DFT results

With RPBE on rescaled r²SCAN geometries, we obtain for the V_C–F complex in cubic hafnium carbide (space group Fm-3m) (remark: not checked against measurements) a log10 of the vacancies per host atom needed to trap half of the F (100 °C) of -59.3, a log10 of the vacancies per host atom needed to trap half of the F (400 °C) of -32.5 and a log10 of the vacancies per host atom needed to trap half of the F (800 °C) of -20.0.
With GGA-PBEsol, we obtain for the band of the O-H stretch of OH bonded to Si (one mode per cell) at the reacting site after the step Ru(chd)(CO)3 → Ru(chd)(CO)2* + CO (chd = 1,3-cyclohexadiene) on OH-terminated α-cristobalite SiO2(101) with 4.9 single Si-OH groups per nm² (1.6 nm² surface cell) (remark: such values missed their lab check in r2SCAN+rVV10; the product may have lower forms) a harmonic wavenumber of 3709 cm-1.
With r²SCAN+rVV10, we obtain for a metal–ferroelectric–metal stack (P4mm BaTiO3 (001) film, VN (001) electrodes, short-circuited) (16 cation planes thick, ending in TiO2 below and BaO above, rock-salt VN strained to fit the film, abrupt single-domain model, polarized toward the top interface, at the interface that the polarization points away from) (remark: not checked against measurements) a distance from the film's outermost cations to the electrode's first plane of 2.21 Å, a buckling of the electrode's first plane of 0.26 Å, a Bader charge of the nearer half of the electrode of 1.04 e/nm², a mean Bader charge of the film's outermost O of -1.26 e and a greatest height of the film's O beyond its outermost cations of 0.17 Å.
With rev-vdW-DF2, we obtain for the loss of one O atom from adsorbed CCCHC(O)CO to the Rh(100) surface, leaving CCCHC(C)O* and O* (remark: this method missed its lab check) an activation barrier from the adsorbed reactant of 1.10 eV.